Computed values

We ran r2SCAN+rVV10 on tetragonal K5Te3 in I4/m and found that its average frequency weighted by the K partial VDOS is 104 cm^-1 and its average frequency weighted by the Te partial VDOS is 71 cm^-1.
We ran PBEsol on HSE06 bands+SOC on electrons in wurtzite InP in P63mc and found that its drift mobility μ_d at room temperature is 4300 cm² V⁻¹ s⁻¹, its weighted carrier mobility at room temperature is 120 cm² V⁻¹ s⁻¹, its carrier diffusion coefficient at room temperature is 110 cm²/s, its carrier momentum relaxation time τ_m at room temperature is 250 fs, its acoustic-mode share of the electrical resistance to the nearest 5 per cent is 0.00 and its conductivity mass (300 K) is 0.10 m_e.
When tetragonal Zn2GeTe4 in I-42m is calculated with HSE06+SOC, the σ/τ (undoped, 600 K) is 0.00074 ×10¹⁸ per Ω m s and the σ/τ (undoped, 900 K) is 0.025 ×10¹⁸ per Ω m s.
When tetragonal BeZnGe2As4 in I-42m (temp. 600 K) is calculated with r2SCAN meta-GGA, the 50% quantile of the κ_L-weighted phonon frequency distribution for a 100 nm grain size is 73 cm^-1 and the 90% quantile of the κ_L-weighted phonon frequency distribution for a 100 nm grain size is 148 cm^-1.